Computed values

Bi₂FeAlO₆ (bismuth iron aluminum oxide) in R3 / SevenNet-l3i5 (machine-learned potential) / volume 12.1 Å^3/atom